Computed values

Formula  Space group  Case  Method  Remark  Result
gaseous Ge(CF3)  -  name: (trifluoromethyl)germanium  binary-encounter-Bethe (BEB) theory on G0W0 levels//ωB97X-D3(BJ)  this method missed its lab check  peak total electron-impact ionization cross section 8.51 Å²
4H-SiC  P63mc  As on Si's site next to a vacancy of C, on the hexagonal site of Si and the quasi-cubic site of C, net spin 1 μB at charge 0 and 0 μB at charge -1  DD-r²SCAN  the carrier moves to other atoms on the way, and a lower barrier may exist; such barriers missed their lab check, and real ones can be far lower  Marcus capture barrier (hole capture at charge -1) 1.81 eV
cubic Y2O3  Ia-3  Bi on Y's site, charge 0, on the Y site with 6 O at 2.28 Å, atom: Y with 6 O at 2.28 to 2.29 Å, 5.3 Å from the defect  HSE06 ΔSCF on r²SCAN geometries  such values missed their lab check, which had only other elements  core-level Y 3d binding-energy shift (relative to the same site in the perfect crystal) -0.03 eV; core-level Y 3d binding-energy shift (relative to the mean over Y's sites in the perfect crystal) 0.05 eV
corundum (aluminum(III) oxide)  -  nearest-neighbor C_O–N_O pair, most stable geometry for each charge state  r²SCAN  the spin is unsure; not checked against measurements  relaxation volume (charge +1, Fermi level at the valence band top) 7.2 Å³; relaxation volume (charge +1, Fermi level at the conduction band bottom) 15.1 Å³
Ru(0001) with a quarter monolayer of atomic oxygen adsorbed at hcp hollows in a (2×2) arrangement  -  surface Ru atom (bonded to O and 9 Ru, and to O of the adsorbate; 1.1 Å below the adsorbate-free surface's top heavy atom) beside intact adsorbed Si(nPr)(OMe)3, adsorbed at an areal density of 0.57/nm²  r²SCAN+rVV10  -  bond length Ru-O 2.04 Å; shortest bond length Ru-Ru 2.56 Å; longest bond length Ru-Ru 2.91 Å; bond length Ru-O (to the adsorbate) 2.33 Å
clean α-quartz SiO2(0001) closed with siloxane bridges  -  one impact of a neutral 25 eV Ar atom, perpendicular impact on a slab at 0 K, lateral offsets of 1.66 Å from an uppermost O and 1.59 Å from O lying 0.2 Å below the top, depth positive below the highest host atom  r²SCAN molecular dynamics  one trajectory, not a mean  gain in potential energy (at 35.6 fs) 7.42 eV; gain in potential energy (at 44.5 fs) 8.87 eV; gain in potential energy (at 91 fs) 13.92 eV; gain in potential energy (at 222.3 fs) 10.70 eV; gain in potential energy (at 348.3 fs) 7.21 eV; gain in potential energy (at 516.3 fs) 5.49 eV
hexagonal La2O3  P-3m1  Ge on La's site next to Ge on La's site, charge -1, spin 1/2, about C1 symmetry, nucleus: O with 1 Ge at 1.82 Å and 3 La at 2.55 to 2.63 Å, 1.82 Å from the atom with the most spin  r²SCAN on HSE06 geometries  this charge is never the stable one; in a test radical the isotropic part was over 25% off the all-electron value  isotropic ¹⁷O hyperfine coupling a -48.3 MHz; axial ¹⁷O hyperfine coupling b (A∥ = a + 2b) -15.5 MHz
Sn at the coincidence interface of Ru(0001) with bcc Ta(110)  -  1 solute per 0.76 nm², 6:5 surface unit cell match, twist angle 19.5°, Ta strain 0.2% and -1.8%  PBEsol  the same calculation in r2SCAN missed its lab check; an idealized interface, with no sites tried inside the Ta; the conductor would break within itself first  Rice-Wang change in the work of separation per solute atom (negative if embrittling) (solute on the Ru fracture surface) -2.09 eV
SiO2/4H-SiC structure with polar interfaces  -  Si atom (bonded to 4 C at 1.91 to 2.01 Å; 2.8 Å from the defect's centre; 1.1 Å into the 4H-SiC from the interface at the C face (000-1) of 4H-SiC) at an O vacancy (charge 0; 0.7 Å into the amorphous SiO2 from the interface at the C face (000-1) of 4H-SiC) in a stack  r²SCAN ΔSCF on HSE06 geometries  atoms' shifts narrowly missed their lab check; one small model of the interface; the frozen core made Si's shifts 12% too large in test molecules  core-level Si 2p binding-energy shift (relative to the same atom without the defect) 0.38 eV
Ni2Si  Pnma  Fe on Si's site, rich limits set by the pure elements or spontaneous vacancies, ignoring other compounds  optB86b-vdW on r²SCAN geometries  not checked against measurements  solution energy (Ni-rich, Fe from bulk Fe) 0.08 eV; solution energy (Si-rich, Fe from bulk Fe) 1.69 eV
non-crystalline In-Ga oxide of metal composition In:Ga = 1:5  -  Ga atom (with a share of the trapped electrons; neighbours O at 1.95, 2.04 and 2.15 Å; nearest metal Ga at 2.50 Å; 1.75 Å from the defect) at an O vacancy holding one H (charge -1; as H on metal; the missing O was bonded to 3 Ga; nearest metals Ga at 1.8 Å, Ga at 1.8 Å, Ga at 2.0 Å, Ga at 3.3 Å and Ga at 3.6 Å)  HSE06 ΔSCF on r²SCAN geometries  not checked against measurements; a learned potential made the glass; metals trap two of the electrons, and in HSE06 such forms are almost never as stable as charge +1; without the cell's charged background, about 0.2 eV higher per unit of positive charge  core-level Ga 2p binding-energy shift (relative to its element's mean in the defect-free film) -0.54 eV
aqueous-phase reaction of HF with Si(SiH3)(OH)2-SiH3 (Si cluster model) that breaks the Si-Si bond  -  with 1 additional explicit H₂O, etchant 1 mol/L, alternative associative mechanism, not the lowest-barrier path found  DLPNO-CCSD(T)/CBS//B3LYP-D4 plus ωB97M-V/SMD solvation  this method missed its lab check  Gibbs energy barrier at 25 °C (largest rise from the reactants or any minimum reached first) 107.2 kJ/mol
Ga2O3 with an amorphous structure  -  O atom (bonded to 3 Ga at 1.83 to 1.85 Å), quenched, defect-free, sample ID 8  r²SCAN with semicore states  such values missed their lab check; a learned potential made the glass  quadrupole coupling C_Q of ¹⁷O 5.16 MHz
Ru/o-Hf0.5Zr0.5O2/Ru stack in short circuit ((111)-oriented Pca2_1 film, (0001)-oriented metal)  -  6 cation planes, ordered alloy, hcp Ru strained to fit the film, single-domain abrupt model, P vs cubic fluorite, top-interface electrode layer of Ta instead of Ru, P↓ away from the top  LDA on r²SCAN+rVV10 geometries  the same calculation in HSE06 missed its lab check; an electrode reconstructed  electron barrier (interface that the polarization points away from) 0.99 eV; electron barrier (interface that the polarization points toward) 1.69 eV; hole barrier (interface that the polarization points away from) 2.97 eV; hole barrier (interface that the polarization points toward) 2.27 eV
amorphous phase of In-Ga-Zn-O with 3:1:1 cation stoichiometry  -  O atom (of a hydroxyl; neighbours Ga at 1.99 Å (which has 6 O), In at 2.21 Å (5 O), In at 2.51 Å (6 O); H at 0.982 Å; 0.98 Å from the defect) at interstitial H (charge +1; as a hydroxyl; nearest metals Ga at 2.4 Å, In at 2.6 Å, In at 2.7 Å, Zn at 2.8 Å and In at 3.0 Å)  HSE06 ΔSCF on r²SCAN geometries  a learned potential made the glass; without the cell's charged background, about 0.2 eV higher per unit of positive charge  core-level O 1s binding-energy shift (relative to its element's mean in the defect-free film) 1.68 eV
H interstitial in amorphous In-Sn-Zn-O (In:Sn:Zn = 1:1:1)  -  average over samples  HSE06  a learned potential made the glass; not checked against measurements; the RPA puts such levels lower in energy; some of its traps are shallow in r2SCAN, and may ionise in a larger cell  transition level below conduction band (+1/-1, between each charge's most stable site) -0.75 eV
baddeleyite-type hafnium(IV) oxide  -  nearest-neighbor Ba_Hf–S_O pair, net charge 0, at the O lattice position having 3 Hf atoms 2.04 to 2.14 Å away  r²SCAN  such values missed their lab check  initial-state O 1s binding-energy shift from the perfect crystal (one atom 3.2 Å from the defect's centre, the higher in value of 2 sorts there) 0.24 eV; initial-state O 1s binding-energy shift from the perfect crystal (one atom 3.4 Å from the defect's centre) -0.17 eV; initial-state O 1s binding-energy shift from the perfect crystal (one atom 3.5 Å from the defect's centre) 0.47 eV; initial-state O 1s binding-energy shift from the perfect crystal (one atom 3.7 Å from the defect's centre) -0.35 eV; initial-state O 1s binding-energy shift from the perfect crystal (one atom 3.9 Å from the defect's centre) -0.33 eV; initial-state O 1s binding-energy shift from the perfect crystal (one atom 4.3 Å from the defect's centre) 0.42 eV
wurtzite BeO  P63mc  F on O's site next to a vacancy of O, in its lowest form at each charge  r²SCAN  its two charges lie on unlike sites or axes; not checked against measurements  transition level above valence band (+1/0) 6.28 eV; pressure coefficient of the transition level's height above the valence band (+1/0) 10 meV/GPa; pressure coefficient of the transition level's depth below the conduction band (+1/0) 40 meV/GPa
β-phase Si3N4 (0001) surface with areal densities of 6.0 NH2/nm² and 6.0 NH/nm²  -  band of the Si-N stretch of NH2 bonded to Ru and Si (one mode per cell) at the reacting site after the step Ru(chd)(CO)3 → Ru(chd)(CO)2* + CO (chd = 1,3-cyclohexadiene), simulation cell of 1.5 nm²  PBEsol  the product may have lower forms  mean length of the stretching bonds 1.787 Å
niobium trialuminide (NbAl3)  I4/mmm, No. 139  Mg_Al center, energetically preferred site among the inequivalent ones  r²SCAN  not checked against measurements  solution energy (against bulk Mg and bulk Al) 0.92 eV
aqueous-phase scission of the germanium–oxygen bond in Ge(OH)-OGeOH (a molecular model for GeO) by the HF2⁻ ion  -  1 M etchant, 3 more waters treated explicitly, associative channel  PBE0-D3(BJ)/SMD//B3LYP-D4  this method missed its lab check  Gibbs energy of the reactant complex relative to the separated reactants (25 °C) 25.3 kJ/mol; Gibbs energy of the first intermediate relative to the separated reactants (adduct, 25 °C) -17.2 kJ/mol; Gibbs energy of the second transition state relative to the separated reactants (H transfer, 25 °C) -9.6 kJ/mol; Gibbs energy of the second intermediate relative to the separated reactants (adduct, 25 °C) -15.8 kJ/mol; Gibbs energy of the third transition state relative to the separated reactants (2 Ge-O bonds form and Ge-O breaks, 25 °C) 32.0 kJ/mol; Gibbs energy of the product complex relative to the separated reactants (25 °C) -39.6 kJ/mol
GaN(10-10) passivated by one OH on each outermost Ga and one H on each outermost N, after replacing 2.0 OH per nm² by F  -  cell area 0.99 nm²  HSE06//r²SCAN+rVV10  -  shift of the vacuum level from the unmodified surface (against the potential deep in the slab) 0.48 eV
bare TiSi2 (001) substrate (C54 phase)  -  Cl atom (bonded to Ti of the surface) of reacted SiMeCl3 (split into CH3Cl2Si (on Si and Ti) and Cl (on Ti)), adsorbed at an areal density of 0.64/nm²  r²SCAN on r²SCAN+rVV10 geometries  the thin slab distorts; the surface is metastable, as it has a lower form; other products may be lower  Bader charge of Cl (ground state) -0.67 e; Bader charge of Cl (with the core hole, counting its charge) -0.04 e; adsorbate's gain of Bader electrons with the core hole (which overstates the charge transfer) 0.45
magnesium aluminium oxide spinel  Fd-3m, No. 227  W_i center  r²SCAN  -  distance from the W atom to its nearest neighbour, O (charge -2) 2.00 Å
AlH2(Me-amd) adsorbed on Al-terminated NiAl(100)  -  Me-amd: N,N'-dimethylacetamidinate  optB88-vdW//rev-vdW-DF2  the same calculation in rev-vdW-DF2 missed its lab check on binding energies  harmonic free energy of adsorption at 10 Pa (200 °C) -2.09 eV; harmonic free energy of adsorption at 10 Pa (300 °C) -1.74 eV; harmonic free energy of adsorption at 10 Pa (400 °C) -1.40 eV
non-crystalline In-Zn oxide of metal composition In:Zn = 5:1  -  O atom (bonded to 2 In and 1 Zn; 3.70 Å from the defect) at an O vacancy holding one H (charge +1; as H on metal; the missing O was bonded to 3 In and 1 Zn; nearest metals In at 2.1 Å, In at 2.2 Å, In at 2.6 Å, Zn at 3.3 Å and In at 3.4 Å)  HSE06 on r²SCAN geometries  such values missed their lab check; a learned potential made the glass  quadrupole coupling C_Q of ¹⁷O 4.16 MHz
non-crystalline In-Ga oxide of metal composition In:Ga = 2:1  -  In atom (bonded to 7 O; 3.99 Å from the defect) at interstitial H (charge -1; as H on metal; nearest metals In at 1.8 Å, In at 1.8 Å, Ga at 3.0 Å, Ga at 3.1 Å and In at 3.3 Å)  LAK on r²SCAN geometries  such values missed their lab check, which had only other elements; a learned potential made the glass; usually not the lowest form at this charge  quadrupole coupling C_Q of ¹¹⁵In -144 MHz
reaction cyclo[CH2CH2CH2CHCH2CH2CHCH]* → cod* + H* on Al/Cu-terminated θ-CuAl2(101)  -  cod: 1,5-cyclooctadiene  harmonic transition-state theory on r²SCAN+rVV10//rev-vdW-DF2  the same calculation in rev-vdW-DF2 missed its lab check on barriers; the barrier may be too low, as DFT didn't follow the whole path  log10 of the forward rate constant in s⁻¹ (200 °C) -0.4; log10 of the forward rate constant in s⁻¹ (300 °C) 2.0; log10 of the forward rate constant in s⁻¹ (400 °C) 3.7; log10 of the backward rate constant in s⁻¹ (300 °C, per site at unit coverages) 5.9
a bilayer of MoSSe (S-Mo-Se from the bottom) on MoSSe (Se-Mo-S from the bottom) sliding from AbA BcB to AbA CaC stacking  -  under a vertical pressure of 2 GPa, sites lettered from the bottom, anions in capitals  optB86b-vdW  not checked against measurements  lattice constant (fixed at the lone layer's) 3.225 Å; change in the electrostatic potential step (vacuum above minus below) 204.0 mV; switchable 2D polarization (half the magnitude of the change in the vertical dipole per area) 0.903 pC/m; 2D elastic constant C11 of one layer 127.1 N/m; 2D elastic constant C12 of one layer 28.4 N/m
Cl elimination from adsorbed SiH2Cl2 to adsorbed SiH2Cl on Si-terminated PtSi(011) (lattice axes b < a < c) carrying 15.8 preadsorbed Si/nm²  -  A = 1.58 nm²  rev-vdW-DF2  the search may have missed a lower arrangement of the layer  Si-Cl distance in the transition state (breaking bond) 2.21 Å; magnitude of the transition state's imaginary frequency (rigid slab) 83 cm-1; net Bader charge on the adsorbate in the transition state -0.32 e; zero-point correction to the forward barrier -0.02 eV
cubic boron monoarsenide  F-43m, No. 216  nearest-neighbor C_As–H_i pair, C3v-symmetric defect, net charge 0  r²SCAN  -  bond length H-C (at the defect, 64-site cell, one k-point) 1.230 Å; net spin moment 0 μB
single platinum adatom at an A-type step, with its square microfacet, on Ag(111)  -  -  r²SCAN+rVV10  this method missed its lab check on metal adatoms; the adatom is metastable, as it's lower once it enters or rearranges the surface  adsorption energy at the step's foot, from the free atom (negative if bound) -5.178 eV